Calculated properties

α-cristobalite SiO$_{2}$(101) slab terminated by 4.9 single Si–OH groups per nm² of surface, etch step (*O)3SiF + HF(g) + iPrOH(g) → (*O)2SiF2 + *OH + CH3(CH(CH3)(OH))(g) (HF breaking the Si-O back bond, with iPrOH as the proton's relay), 1.63 nm² slab model | HSE06-D3(BJ)//r²SCAN+rVV10 (remark: r2SCAN+rVV10 missed its lab check on barriers; a higher saddle may lie on the way; a lower path may exist) | activation barrier (from the adsorbed state): 1.55 eV | transition-state energy (relative to the separated reactants): 0.18 eV | reverse barrier (from the adsorbed products): 0.72 eV
bulk Ru (space group P63/mmc), etch reaction Ru(s) + 3 CO(g) → Ru(CO)3(g) | rev-vdW-DF2//r²SCAN+rVV10 (remark: only r2SCAN+rVV10 has a lab check's verdict) | overall reaction energy per atom removed: -0.02 eV
reaction ZnCl$_{2}$(AsH$_{3}$)(g) + e⁻ → ZnCl(AsH$_{3}$)⁺(g) + Cl⁻(g) + e⁻ | PBE0-D3(BJ)//ωB97X-D3(BJ) (remark: not checked against measurements) | thermochemical threshold energy at 0 K: 7.21 eV
Be + Hf system (two neutral atoms in free space), most stable electronic state found, E = 0 for the dissociated atoms | scalar-relativistic Hartree-Fock (remark: not checked against measurements) | interaction energy (0.15 Å apart): 8584.6 eV | interaction energy (0.2 Å apart): 4735.0 eV | interaction energy (0.25 Å apart): 2863.7 eV | interaction energy (0.3 Å apart): 1862.9 eV | interaction energy (0.35 Å apart): 1270.4 eV | interaction energy (0.4 Å apart): 889.6 eV
hydroxylated MgO(111), with 13.1 bridging OH per nm², band of the O-H stretch of OH bonded to three Mg (6 modes per cell) at the reacting site before the step O-H* + HfCl4 → O-HfCl3* + HCl, A$_{cell}$ = 0.9 nm² | r²SCAN+rVV10 (remark: such values missed their lab check in r2SCAN+rVV10) | harmonic wavenumber (intensity-weighted mean): 3903 cm-1 | anharmonic wavenumber (Morse estimate): 3715 cm-1 | harmonic wavenumber with D in place of H: 2842 cm-1
B19 WIr (space group Pmma), (111) top surface, current in that plane and perpendicular to [1-10], single crystal with fully diffuse surfaces | r²SCAN + a Boltzmann size-effect model (remark: not checked against measurements; its bulk resistivity comes from a calculation that missed its lab check) | thin-film resistivity at 295 K (5 nm thick): 19.8 μΩ cm | thin-film resistivity at 295 K (10 nm thick): 15.8 μΩ cm | thin-film resistivity at 295 K (20 nm thick): 13.6 μΩ cm
amorphous In-Ga mixed oxide with a molar In-to-Ga ratio of 3:1, In atom (bonded to 6 O; to 5 O without the defect; 2.79 Å from the defect) at interstitial H (charge +1; as a hydroxyl; nearest metals Ga at 2.3 Å, In at 2.6 Å, In at 2.8 Å, In at 3.0 Å and In at 3.0 Å) | DFT (r2SCAN) (remark: such values missed their lab check, which had only other elements; a learned potential made the glass) | quadrupole coupling C_Q of ¹¹⁵In: -165 MHz | field-gradient asymmetry η: 0.78
aqueous equilibrium [TiF6]²⁻ + F⁻ ⇌ [TiF7]³⁻ | PBE0-D3(BJ)/SMD//B3LYP-D4 with no outer waters (remark: the same calculation in ωB97M-V/SMD missed its lab check; the method's mean absolute error on like measurements is 8.8 log units) | log10 of the binding constant at 25 °C: -18.9
amorphous In-Ga-Zn-O (In:Ga:Zn = 3:1:2), O atom (bonded to 2 In, 1 Ga and 1 Zn; 2.93 Å from the defect) at an O vacancy (charge 0; the missing O was bonded to 1 In, 1 Ga and 2 Zn; nearest metals In at 1.4 Å, Zn at 1.8 Å, Zn at 2.6 Å, Ga at 3.0 Å and Ga at 3.6 Å) | DFT (r2SCAN) (remark: not checked against measurements; a learned potential made the glass; with the core hole its sign may differ) | initial-state O 1s binding-energy shift (relative to its element's mean in the defect-free film): 0.25 eV | initial-state O 1s binding-energy shift (relative to the same atom without the defect): 0.01 eV
the reaction WCl* → W* + Cl* on Si-terminated tetragonal WSi2(112) | r²SCAN+rVV10//rev-vdW-DF2 (remark: the same calculation in rev-vdW-DF2 missed its lab check) | activation barrier from the adsorbed reactant: 1.53 eV
dissociation of an isolated WO$_{2}$Cl molecule into WOCl and O⁻ upon capture of a free electron | ωB97M-V//ωB97X-D3(BJ) (remark: not checked against measurements) | thermochemical threshold energy at 0 K: 5.52 eV
LiPtGa$_{2}$ (space group Fm$\bar{3}$m), structure optimized with r2SCAN | HSE06 + Boltzmann transport with a constant mean free path (remark: not checked against measurements) | transverse orbital magnetoresistance Δρ/ρ (averaged over three axes, with field times mean free path at 100 T nm): 0.88 % | transverse orbital magnetoresistance Δρ/ρ (averaged over three axes, with field times mean free path at 1000 T nm): 24 % | longitudinal orbital magnetoresistance Δρ/ρ (averaged over three axes, with field times mean free path at 100 T nm): 0.72 % | longitudinal orbital magnetoresistance Δρ/ρ (averaged over three axes, with field times mean free path at 1000 T nm): 19 %
reaction CH* → C* + H* on Si-terminated PtSi(011) (axes b < a < c) | rev-vdW-DF2 (remark: not checked against measurements; the surface itself rearranges) | reaction energy (each species adsorbed separately): 0.71 eV
slab model of the antipolar orthorhombic Pbca HfO$_{2}$ (211) surface (free-standing, 2 cation layers), indexing cell: 10.0 × 5.2 × 5.0 Å, adsorbates: none | r²SCAN+rVV10 (remark: not checked against measurements) | surface energy (mean of both faces): 1.62 J/m² | energy relative to the bulk monoclinic (P21/c) phase: 1155.6 meV per cation | energy of the crystal that it was cut from relative to the bulk monoclinic (P21/c) phase: 24.0 meV per cation | magnitude of the difference between its faces' vacuum levels: 0.00 eV
gaseous Nb(NtBu)Cl, name: (tert-butylimido)chloroniobium | ωB97X-D3(BJ) | Nb-N distance: 1.732 Å | Nb-Cl distance: 2.329 Å | Cl-Nb-N angle: 118 degrees
gas-phase ion-pair formation e⁻ + SiMe3(SH) → SiMe2(SH)⁺ + CH3⁻ + e⁻ | ωB97M-V//ωB97X-D3(BJ) (remark: not checked against measurements) | thermochemical threshold energy at 0 K: 10.05 eV
Cu single atom + V_Se(top) in free-standing 1T-HfSe$_{2}$ monolayer, at the energy maximum along the penetration reaction coordinate | r²SCAN+rVV10 | height above the sheet's mid-plane: 0.16 Å | Bader charge of Cu: -0.45 e | shortest Cu-Hf distance: 2.51 Å | shortest Cu-Se distance: 2.70 Å | deformation energy of the sheet: 0.21 eV
gas-phase reaction Mg(acac)2(thf) → Mg(acac)2 + THF, acac: acetylacetonato, thf: tetrahydrofuran | a collision-limit estimate on ωB97M-V//PBE0-D3(BJ) (remark: not checked against measurements) | log10 of an upper bound on the high-pressure rate constant in s⁻¹ (200 °C): 12.2
gaseous Ni(EtCp)H, name: (ethylcyclopentadienyl)hydridonickel | binary-encounter-Bethe (BEB) theory on Hartree-Fock orbitals with an ωB97M-V threshold (remark: not checked against measurements; its ionization threshold is unsure; Hartree-Fock's electronic state may differ from DFT's) | electron-impact ionization rate coefficient (Maxwellian electrons, kT = 2 eV): 6.8e-16 m³/s | electron-impact ionization rate coefficient (Maxwellian electrons, kT = 3 eV): 4.5e-15 m³/s | electron-impact ionization rate coefficient (Maxwellian electrons, kT = 5 eV): 2.6e-14 m³/s | electron-impact ionization rate coefficient (Maxwellian electrons, kT = 10 eV): 1.3e-13 m³/s
hcp Ru(0001) / 6 atomic planes of Ta-terminated anti-CdI2-type Ta2N(0001) / hcp Ru(0001) junction, layers given from bottom to top, coincidence supercell of 9:7:9 surface cells, strain ≤ 0.2%, close-packed directions rotated by 19° then 19° from one crystal to the next | LAK + Landauer transport (remark: the same calculation in r2SCAN missed its lab check on sharp joins of pure metals; an idealized interface) | specific resistance: 1.50 fΩ m² | mean electron reflection probability: 71.9 % | Landauer conductance per area: 0.4796 ×10¹⁵ S/m²
the aqueous equilibrium [Ge(OH)4] + C4H6O6 ⇌ [Ge(C4H4O6)(OH)2(H2O)] + H2O, ligand, in any protonation state: L-tartrate | r²SCAN-D4/SMD//B3LYP-D4 with 12 explicit outer waters (remark: not checked against measurements, and ωB97M-V/SMD's mean absolute error on binding constants is 1.8 log units) | log10 of the equilibrium constant at 25 °C: 4.0
gas-phase reaction WF6 + Si(NH2)4 → W(NHSi(NH2)3)F5 + HF, second reactant: a molecular model of an amino group; surface modeled: silicon nitride | ωB97M-V//ωB97X-D3(BJ) (remark: not checked against measurements) | reaction enthalpy at 298 K: 33.7 kJ/mol | Gibbs energy of reaction at 100 °C and 1 bar: 31.1 kJ/mol | Gibbs energy of reaction at 200 °C and 1 bar: 31.4 kJ/mol | Gibbs energy of reaction at 300 °C and 1 bar: 31.7 kJ/mol | Gibbs energy of reaction at 400 °C and 1 bar: 32.1 kJ/mol
5-atom Mn cluster on bare Ti-terminated TiN(111), without surface reaction | RPBE (remark: the same calculation in r2SCAN+rVV10 missed its lab check; the slab's magnetism may be an artefact) | energy of the heaped or upright form less the flat-lying form: 0.88 eV
iridium (space group Fm$\bar{3}$m), suspended 0.65 nm diameter [100]-oriented nanowire, 9 atoms per unit cell, T = 300 K, transport along the wire axis | PBEsol on rescaled r²SCAN geometries (remark: not checked against measurements; functionals differ widely on its moments; its moments gain little, and may vanish with more k-points) | ballistic conductance: 4.04 G₀ | ballistic conductance per cross-sectional area: 0.946 ×10¹⁵ S/m² | ratio to the bulk's ballistic conductance per area: 0.460 | ratio to the bulk's conductivity (at the same constant relaxation time): 0.166